Calculated properties

1. HfMn2Pt9 [P4/mmm], Ag substituting for Pt (site 4 of 4), 11.1% Ag: r²SCAN cell length a 3.951 angstrom, c 11.94 angstrom, ⟨d⟩ from the doped site to its 12 NNs 2.830 angstrom, relative change in mean atomic volume 1.175 %